Computed values

formula; space group; system; theory; result
CaPdSn2; Cmcm; (130) slab; r²SCAN; surface formation energy 0.65 J/m^2
Lu4Hf3O12; P-1; -; Boltzmann equation in the hybrid HSE06; "fractional contribution of the wave-like channel to κph at room temperature (BTE, HSE06 force constants) 21.59 %; HSE06 anisotropy ratio (max/min) of the lattice thermal conductivity at room temperature 1.4; κL along the lowest-κL direction (HSE06, 300 K) 2.55 W/(m·K); HSE06 average phonon linewidth-to-frequency ratio at room temperature 2.8 %; average κL at room temperature (HSE06, BTE) 3.02 W/(m·K)"